Q: What does HISS give for Ru on Zn's site in wurtzite ZnO (P63mc) (net spin 1 μB at charge +3 and 0 μB at charge +2) (remark: such barriers missed their lab check, and real ones can be far lower)?
A: The classical thermal barrier for electron capture from the 1D configuration-coordinate model, starting charge state +3 is 1.02 eV, the Marcus barrier for conduction-band electron capture by the +3 charge state is 1.16 eV, the height of the crossing point above the initial-state minimum in the configuration coordinate diagram, hole capture at q = +2 is 0.05 eV and the Marcus barrier for hole capture in charge state +2 is 0.06 eV.

Task: estimate the TASK result for interstitial O near the interface of amorphous HfO2 on amorphous In2O3 (3.4 Å into the amorphous HfO2 from interface 2, bonded to 3 Hf + 1 O at charge 0, bonded to 3 Hf at charge -2) (remark: one site in one model; a metastable level in HSE06; its depth differs with its charge; the same calculation in HSE06 missed its lab check).
Answer: ε(-1/-2) − E_VBM, a-In₂O₃ 1.22 eV